Computed values

## Ni3Si4 in R-3m, (10-11) slab, 9.3 Å film
r²SCAN results
density of states within about 0.2 eV of the Fermi level: 0.410 states/eV per atom

## RuFeRhGa in F-43m, (110) surface, 8.4 Å film
GGA-PBEsol results
density of states within about 0.2 eV of the Fermi level: 0.919 states/eV per atom
spin polarisation near the Fermi level: 21.56 %
largest spin moment on one atom: 3.020 μB

## SrCuZn3 in Cmcm, (100) slab, 12.0 Å film
r²SCAN+D3(BJ) results
density of states within about 0.2 eV of the Fermi level: 0.601 states/eV per atom

## CoPdSb2 in P-3m1, (10-10) surface, 6.8 Å film
r²SCAN results
density of states within about 0.2 eV of the Fermi level: 0.783 states/eV per atom

## GeTe in R-3m
r²SCAN+rVV10 results
density of states within about 0.2 eV of the Fermi level: 0.049 states/eV per atom

## InSn3 in P63/mmc, (0001) surface, 5.5 Å film
GGA-PBEsol results
remark: doubtful
density of states within about 0.2 eV of the Fermi level: 0.440 states/eV per atom

## MgZrPdCu in F-43m, (110) slab, 9.1 Å film
r²SCAN results
density of states within about 0.2 eV of the Fermi level: 0.737 states/eV per atom

## BaPdGe3 in I4mm, (100) slab, 4.5 Å film
HSE results
density of states within about 0.2 eV of the Fermi level: 0.466 states/eV per atom

## La3Ru2Cu4 in C2/m, (010) slab, 6.3 Å film
GGA-PBEsol results
density of states within about 0.2 eV of the Fermi level: 0.619 states/eV per atom

## TaWSi, (010) film, about 9 Å thick ({100} on the underlying tetragonal axes), with Zr for the outermost Ta
r²SCAN results
density of states within about 0.2 eV of the Fermi level: 0.781 states/eV per atom

## Ni2B in Fm-3m, (111) slab, 8.3 Å film
DFT-LDA results
density of states within about 0.2 eV of the Fermi level: 0.346 states/eV per atom

## VMo in Pm-3m, (110) slab, 6.4 Å film
vdW-DF3-opt2 results
density of states within about 0.2 eV of the Fermi level: 1.294 states/eV per atom

## Fe3Co in P4/nmm, (100) slab, 8.4 Å film
EV93 results
density of states within about 0.2 eV of the Fermi level: 0.843 states/eV per atom
spin polarisation near the Fermi level: -65.39 %
largest spin moment on one atom: 3.020 μB

## Nb3Ru, slab model of the (010) surface, about 9 Å thick ({110} on the underlying cubic axes)
SG4 results
density of states within about 0.2 eV of the Fermi level: 0.852 states/eV per atom

## Sc6BiSe3 in P2_1/m, (100) slab, 10.0 Å film
r²SCAN+rVV10 results
density of states within about 0.2 eV of the Fermi level: 0.734 states/eV per atom

## YNi2Al2 in I4/mmm, (100) slab, 5.9 Å film
r²SCAN+rVV10 results
density of states within about 0.2 eV of the Fermi level: 0.606 states/eV per atom

## Pd2AgSn in Fm-3m, (110) slab, 9.0 Å film
DFT-LDA results
density of states within about 0.2 eV of the Fermi level: 0.457 states/eV per atom

## RhPd2Cu5 in I4/mmm, (100) slab, 9.5 Å film
DFT-LDA results
density of states within about 0.2 eV of the Fermi level: 0.945 states/eV per atom

## Y3Au2Ge4 in C2/m, (010) slab, 4.4 Å film
r²SCAN results
density of states within about 0.2 eV of the Fermi level: 0.311 states/eV per atom

## Zr3C, (11-20) film, about 8 Å thick, with Ti for the outermost Zr
r²SCAN results
density of states within about 0.2 eV of the Fermi level: 1.071 states/eV per atom

## BaRhIn2 in Cmcm, (001) slab, 4.0 Å film
rMS-RPBEl results
density of states within about 0.2 eV of the Fermi level: 1.233 states/eV per atom

## Ni in R-3m, (0001) slab, 12.0 Å film
HSE results
density of states within about 0.2 eV of the Fermi level: 0.344 states/eV per atom
spin polarisation near the Fermi level: -32.27 %
largest spin moment on one atom: 1.023 μB

## Nb5Cu in P4/mmm, (110) surface, 7.0 Å film
r²SCAN results
density of states within about 0.2 eV of the Fermi level: 1.135 states/eV per atom

## FeCu2Al4 in R-3m, (10-11) slab, 10.5 Å film
rMS-RPBEl results
density of states within about 0.2 eV of the Fermi level: 0.401 states/eV per atom

## Nb8Ni in I4/mmm
GGA-PBEsol results
density of states within about 0.2 eV of the Fermi level: 0.980 states/eV per atom

## Au3In3BiSb2 in P3m1, (11-20) slab, 4.6 Å film
r²SCAN results
remark: doubtful
density of states within about 0.2 eV of the Fermi level: 0.504 states/eV per atom

## HfNb2Sb in Cmcm, (001) slab, 3.6 Å film
r²SCAN+SOC results
density of states within about 0.2 eV of the Fermi level: 1.142 states/eV per atom

## Y2RuF2 in I4/mmm, (100) slab, 5.2 Å film
vdW-DF-C09 results
density of states within about 0.2 eV of the Fermi level: 0.842 states/eV per atom

## InAuNiSn in C2/m, (010) slab, 6.2 Å film
HSE results
density of states within about 0.2 eV of the Fermi level: 0.379 states/eV per atom

## Rh2CoSn in I4/mmm, (100) slab, 8.0 Å film
WC results
density of states within about 0.2 eV of the Fermi level: 1.410 states/eV per atom
spin polarisation near the Fermi level: -50.86 %
largest spin moment on one atom: 1.901 μB

## ZrPdAg in P6_3/mmc
HSE03 results
density of states within about 0.2 eV of the Fermi level: 0.615 states/eV per atom

## Ca8PN4 in F-43m, (001) slab, 10.5 Å film
optPBE-vdW results
density of states within about 0.2 eV of the Fermi level: 0.207 states/eV per atom